DFT results

| Crystal | Space group | Functional | Result |
|---|---|---|---|
| Ca2Pt3AgGe4 | P-4m2 | r2SCAN | ρλ product along the least favorable axis 44.4 ×10⁻¹⁶ Ω m² |
| Sc3TiIn4 | P4/mmm | r2SCAN | ρλ product along the least favorable axis 47.9 ×10⁻¹⁶ Ω m²; current spin polarisation P -3 % |
| Fe3Ni7Pd2 | C2/m, No. 12 | r2SCAN | ρλ product along the least favorable axis 15.3 ×10⁻¹⁶ Ω m²; current spin polarisation P 67 % |
| Ca3Au4Al4 | Immm | r2SCAN | ρλ product along the least favorable axis 21.3 ×10⁻¹⁶ Ω m² |
| Rh3Ge2 | Cmcm, No. 63 | r2SCAN | ρλ product along the least favorable axis 35.6 ×10⁻¹⁶ Ω m² |
| Ca2PdN | Cmcm, No. 63 | r2SCAN | ρλ product along the least favorable axis 295 ×10⁻¹⁶ Ω m² |
| ScNi6Sn6 | P6/mmm, No. 191 | r2SCAN | ρλ product along the least favorable axis 24.0 ×10⁻¹⁶ Ω m² |
| BaCo4Ge6 | I-42m, No. 121 | r2SCAN | ρλ product along the least favorable axis 65.9 ×10⁻¹⁶ Ω m²; current spin polarisation P 14 % |
| Pd7CuAg4 | P-3m1, No. 164 | r2SCAN | ρλ product along the least favorable axis 20.5 ×10⁻¹⁶ Ω m² |
| Ca3PdPt8 | R-3m, No. 166 | r2SCAN | ρλ product along the least favorable axis 32.3 ×10⁻¹⁶ Ω m² |
| Ti5B2Se | I4/mcm, No. 140 | r2SCAN | ρλ product along the least favorable axis 30.5 ×10⁻¹⁶ Ω m² |
| Pd5AuP2 | Immm, No. 71 | r2SCAN | ρλ product along the least favorable axis 18.8 ×10⁻¹⁶ Ω m² |
| Y4CSe | P2/m, No. 10 | r2SCAN | ρλ product along the least favorable axis 77.4 ×10⁻¹⁶ Ω m² |
| LaGaAl2 | Amm2, No. 38 | r2SCAN | ρλ product along the least favorable axis 40.9 ×10⁻¹⁶ Ω m² |
| Ca3Mg4Pd4 | Immm | r2SCAN | ρλ product along the least favorable axis 24.2 ×10⁻¹⁶ Ω m² |
| Ni12ZnIn3 | P4/mmm, No. 123 | r2SCAN | ρλ product along the least favorable axis 16.5 ×10⁻¹⁶ Ω m²; current spin polarisation P 24 % |
| NbPt9Ga2 | P4/mmm | r2SCAN | ρλ product along the least favorable axis 23.2 ×10⁻¹⁶ Ω m² |
| TaTeS | P21/m, No. 11 | r²SCAN+rVV10 | ρλ product along the least favorable axis 82.2 ×10⁻¹⁶ Ω m² |
| SrLa2YRu | P4/mmm, No. 123 | r2SCAN | ρλ product along the least favorable axis 27.1 ×10⁻¹⁶ Ω m² |
| Zr3Fe8In | R3m, No. 160 | r2SCAN | ρλ product along the least favorable axis 22.0 ×10⁻¹⁶ Ω m²; current spin polarisation P 49 % |
| Sr3LaPt2 | C2/m, No. 12 | r2SCAN | ρλ product along the least favorable axis 44.2 ×10⁻¹⁶ Ω m² |
| La3Cu2Ga | Cmmm, No. 65 | r2SCAN | ρλ product along the least favorable axis 20.6 ×10⁻¹⁶ Ω m² |
| Sr6PdSb2 | P-62m, No. 189 | r²SCAN+rVV10 | ρλ product along the least favorable axis 485 ×10⁻¹⁶ Ω m²; current spin polarisation P 13 % |
| Sr7Pt3 | Pnma, No. 62 | r2SCAN | ρλ product along the least favorable axis 66.8 ×10⁻¹⁶ Ω m² |